At the transition-state theory on ωB97M-V//r²SCAN+rVV10 (no better than guessing on published processes) level, the initial uptake of tricarbonyl(trimethylenemethane)ruthenium after the inhibitor butanal (100 Pa; a full layer wherever it stays) on amorphous Si3N4 (4.3 NH2 and 4.3 NH per nm²) relative to amorphous SiO2 (4.1 OH per nm²) (precursor at 10 Pa) (remark: r2SCAN+rVV10 missed its lab check on sticking probabilities; first steps on ideal surfaces, not a film's selectivity; one patch of a glass that a learned potential made; the limits are for a further step that takes 1 s or no time; the reference surface relaxed to a lower form; the slab has a lower form; this approach missed its lab check on selectivity) shows a lower limit of log10 of the uptake rate on Si3N4 over that on SiO2 (150 °C) of -6.0, a lower limit of log10 of the uptake rate on Si3N4 over that on SiO2 (250 °C) of -5.3, a lower limit of log10 of the uptake rate on Si3N4 over that on SiO2 (350 °C) of -5.0, a upper limit of log10 of the uptake rate on Si3N4 over that on SiO2 (150 °C) of -4.7, a upper limit of log10 of the uptake rate on Si3N4 over that on SiO2 (250 °C) of -2.6 and a upper limit of log10 of the uptake rate on Si3N4 over that on SiO2 (350 °C) of 0.0.